Calculated properties

Calculations on the reaction CH3O* → CH3* + O* on Al/Co-terminated CoAl(110) with rev-vdW-DF2 (remark: not checked against measurements) yield a reaction energy (each species adsorbed separately) of -0.64 eV.
Calculations on an O atom (bonded to 1 Ga and 2 Zn; 3.77 Å from the defect) at an O vacancy (charge 0; the missing O was bonded to 3 In; nearest metals In at 1.7 Å, In at 1.9 Å, In at 2.0 Å, Zn at 3.1 Å and Zn at 3.4 Å) in amorphous InGaZnO4 of low density (4.75 g/cm³) with HSE06 on r2SCAN geometries (remark: such values missed their lab check; a learned potential made the glass; the sign means little, as η is near 1) yield a quadrupole coupling C_Q of ¹⁷O of 4.64 MHz.
With r2SCAN+rVV10, we obtain for one Hf atom on free-standing monolayer 1T-PtS2 with one S vacancy in the upper face (where it lands from below) (remark: this method missed its lab check) a height above the sheet's mid-plane of -2.34 Å.
Calculations on Si:Hf₀.₅Zr₀.₅O₂, monoclinic P21/c, with Si on 6.25% of cation sites and uncompensated V_O on 3.12% of O sites (zero stress, one Hf₁₅Zr₁₅Si₂O₆₂ special quasirandom structure (SQS)) with r2SCAN+rVV10 yield an effective coordination number of O of 3.1 and a mean bond length of O of 2.090 Å.